Simulation summary

| formula | symmetry | method | net spin moment [Bohr magnetons per atom] |
|---|---|---|---|
| FeGa2Ta3Zr3 | P-62m, No. 189 | DFT-r2SCAN | 0.00 |
| FeGeMn2N | P4/mmm, No. 123 | DFT-r2SCAN | 0.54 |
| C14H18Fe | P-1, No. 2 | r2SCAN+rVV10 | 0.03 |
| Al2CoMn | I4/mmm, No. 139 | DFT-r2SCAN | 0.00 |
| AlLa2Si | Pmc21, No. 26 | DFT-r2SCAN | 0.00 |
| Rb3Ti3Te11 | P21/c | r2SCAN+rVV10 | 0.00 |
| Nb3O12Ra4V | Im-3m, No. 229 | r2SCAN+U | 0.10 |
| Mg3Y4 | I4/mmm, No. 139 | DFT-r2SCAN | 0.37 |
| CaNb2O8Pa | I-4, No. 82 | DFT-r2SCAN | 0.00 |
| Co3Zr2 | Cmce, No. 64 | DFT-r2SCAN | 0.00 |
| HfFePt2 | I4/mmm | DFT-r2SCAN | 0.71 |
| GdNb2N4 | Cmcm | DFT-r2SCAN | 0.99 |